Simulation summary

Formula	Symmetry	System	Method	Remark	Result
α-quartz silica	P3_221	platinum interstitial (Pt_i), spin-polarized, total moment 1 μB at charge state -1 and 0 μB at charge state -2, not the lowest-energy structure but a metastable one at charge state -1	HSE	one charge is never the lowest (negative U); such barriers missed their lab check, and real ones can be far lower	classical barrier for electron capture at charge state -1 (configuration-coordinate diagram) 1.79 eV; Marcus barrier for electron capture in charge state -1 1.45 eV
InGaZnO4 (IGZO)	P2/m	tungsten incorporated on the indium sublattice (WIn), cations ordered, In site, first shell of 6 O with mean distance 2.19 Å, m_tot = 0 μB at q = +3 and 1 μB at q = +2	HISS	such barriers missed their lab check, and real ones can be far lower	classical barrier for electron capture at charge state +3 (configuration-coordinate diagram) 0.03 eV; Marcus barrier for electron capture in charge state +3 0.03 eV; classical hole capture barrier at charge +2 from the configuration coordinate diagram 0.61 eV; E_b (Marcus), hole capture, q = +2 0.26 eV
zinc-blende gallium arsenide	-	complex of silicon incorporated on the gallium sublattice and the arsenic vacancy (SiGa–VAs), spin-polarized, total moment 0 μB at charge state +2 and 1 μB at charge state +1, not the lowest-energy structure but a metastable one at charge state +2	HSE	one charge is never the lowest (negative U); the pair isn't bound at some charges; one vibration describes it poorly; such barriers missed their lab check, and real ones can be far lower	classical hole capture barrier at charge +1 from the configuration coordinate diagram 0.05 eV
monoclinic HfO2	P21/c	Al on Hf's site next to interstitial H, net spin 1 μB at charge -1 and 0 μB at charge -2, in a metastable form at charge -1	r²SCAN	one charge is never the lowest (negative U); it has rearranged away from the named sites; one vibration describes it poorly; the host also self-traps holes; from an extrapolated curve; such barriers missed their lab check, and real ones can be far lower	classical hole capture barrier at charge -2 from the configuration coordinate diagram 0.10 eV